Simulation summary

At the finite-field PBEsol level, those unreacted O-H bonds that were held in place (5 per cell) around the step O-H* + GaMe3 → O-GaMe2* + CH4 on hydroxylated α-cristobalite SiO₂(101) (single silanols, 4.9 OH/nm²) (in-plane cell area of 1.6 nm²) (remark: not checked against measurements; each bond is taken as a local mode) shows a total IR int. of their str. modes (before step, out-of-plane E-field) of 35 km/mol.
According to GGA-PBEsol, a single Sb adatom at a B step (with a triangular microfacet) of Ti(0001) has a distance to the closest Ti atom at the foot of the step of 2.79 Å and a size of the Hirshfeld local spin moment at the step foot of 0.00 μ_B.
According to one-shot HSE06 on r2SCAN+rVV10 orbitals and geometries, a free-standing (-111) film of 5 cation layers cut from monoclinic (P21/c) Hf0.5Zr0.5O2 (Hf and Zr in alternate planes, with 4 × (O replaced by NH) on each face per 44 Å² cell) (remark: this method missed its lab check; sensitive to the arrangement of H; the k-mesh can miss a band edge) has an IE from the bulk valence band edge (two-face mean) of 5.70 eV.
According to r2SCAN+rVV10, the ligand transfer F* + CH3COOH → CH3COO* + HF, which hands CH3COO to a top Hf atom (originally bonded to 6 F) on (100)-oriented HfF₄ surface (surface area of 1.52 nm² per cell) has a Bader charge of the reacting Hf atom at the transition state of 2.92 e, a Bader charge of the reacting F atom at the transition state of -0.73 e and a Bader charge of the reacting H atom at the transition state of 0.73 e.
At the transition-state theory on rev-vdW-DF2//r2SCAN+rVV10 level, the reaction CH3* + H* → CH4(g) (recombinative desorption) at the two atoms of one dimer (Ge-CH3 and Sn-H) on otherwise clean Ge(001)-2×1 (2.56 nm² cell) (remark: r2SCAN+rVV10 missed its lab check on barriers; the surface rearranged as it relaxed) shows a log k (base 10, s⁻¹), 300 °C of 0.1, a log k (base 10, s⁻¹), 400 °C of 2.1 and a log k (base 10, s⁻¹), 500 °C of 3.6.
According to ωB97M-V//ωB97X-D3(BJ), the gas-phase reaction Si(CH₃)₃(OH) + H₂O → Si(CH₃)₂(OH)₂ + CH₄ (remark: this method missed its lab check on activation energies) has a ΔH‡(298 K) relative to separated reactants on the singlet surface of 174.6 kJ/mol.
At the DD-PBE0 on HSE06 geometries level, the nitrogen-aluminum pair (NO–AlLa) in hexagonal lanthanum oxide (P-3m1) (charge 0, spin 1/2, on the O site with 6 La at a mean 2.73 Å, about Cs symmetry, nucleus: La with 6 O at 2.39 to 2.74 Å and 1 N at 2.43 Å, 2.43 Å from the atom with the most spin) (remark: this charge is never the stable one) shows a Voronoi atomic spin population ρ of 0.057 electrons.
At the PBEsol ΔSCF on r2SCAN geometries level, an Al atom (bonded to 3 O at 1.73 to 1.78 Å and 1 N at 1.84 Å; bonded to the added N; 3.0 Å into the amorphous Al2O3 from the electrode's outer plane) at N on O's site (1.2 Å outside the electrode's outer plane) in a stack of amorphous Al₂O₃ sandwiched between W(110) electrodes with 6.2 additional O atoms/nm² (remark: atoms' shifts narrowly missed their lab check; one small model of the interface; the stack has a lower, rebuilt form; the frozen core made Al's shifts 12% off in test molecules) shows an Al 2p binding energy shift with respect to the same atom without the defect of -0.64 eV, a ΔEB^initial(Al 2p) vs. the same atom without the defect of -0.45 eV and a final-state contribution to the Al 2p core-level shift relative to the same atom without the defect of -0.19 eV.
At the r²SCAN level, a cobalt substitutional on zinc (CoZn) in indium gallium zinc oxide (ZnInGaO₄) (R3m) (chemically ordered model, uncharged defect, 3 unpaired e⁻) shows a cobalt–oxygen distance for the 3 closest oxygen neighbors of 2.00 Å, a Co–O stretching force constant for the 3 nearest O neighbors of 5.3 eV/Å², a Co–O distance (4th nearest O atom) of 2.00 Å, a Co–O stretching force constant for the 4th nearest O atom of 4.6 eV/Å², a Co–O distance (5th nearest O atom) of 2.38 Å and a Co–O stretching force constant for the 5th nearest O atom of -0.6 eV/Å².
At the HSE06 level, the carbon-carbon pair (CN–CB) in h-boron nitride (at the measured lattice, charge +1, spin 1/2, about C2v symmetry, nucleus: N with 1 C at 1.36 Å and 2 B at 1.48 to 1.51 Å, 2.41 Å from the atom with the most spin, mean of 2 alike) shows a smallest-magnitude principal value of the ¹⁴N hyperfine tensor of -0.73 MHz, a principal component of A(¹⁴N) with the second-largest magnitude of -1.23 MHz, a largest-magnitude principal component of the nitrogen-14 hyperfine interaction of 10.8 MHz and a core spin-polarisation contribution to the ¹⁴N Fermi contact term of -4.04 MHz.
At the LAK with a full core hole on r2SCAN geometries level, a hydroxyl's O at interstitial H (charge +1) in a-In–Ga–Zn–O with cation ratio In:Ga:Zn = 3:2:1 (remark: such values missed their lab check; a learned potential made the glass; some sites include a lasting rearrangement of the glass) shows a mean O K-edge absorption onset over 32 sites (cross-section threshold 0.25 Mb, 1 eV broadening, calibrated to the measured ZnO peak) of 533.51 eV, a minimum O K-edge absorption onset over 32 sites (cross-section threshold 0.25 Mb, 1 eV broadening, calibrated to the measured ZnO peak) of 532.50 eV, a maximum O K-edge absorption onset over 32 sites (cross-section threshold 0.25 Mb, 1 eV broadening, calibrated to the measured ZnO peak) of 534.24 eV, a site-to-site variation in the oxygen K-edge onset (1σ, 32 sites) of 0.35 eV, a mean O K-edge onset energy of the 3 sites coordinated by 1 Ga and 1 Zn (at a cross section of 0.25 Mb, 1 eV broadening, aligned to the experimental ZnO peak) of 533.65 eV and an O K-edge XAS onset energy averaged over the 4 sites coordinated by 2 In (at a cross section of 0.25 Mb, broadened by 1 eV, aligned to the experimental ZnO peak) of 533.20 eV.
At the HSE06 level, the strontium-hafnium pair (SrLa–HfAl) in rhombohedral lanthanum aluminate (charge-state-specific ground-state geometry) (remark: rough, as the host's stress is far from linear; not checked against measurements) shows a relaxation volume for q = +1, EF at the VBM of 16.6 Å3 and a relaxation volume at charge +1, Fermi level at the bottom of the conduction band of 15.1 Å3.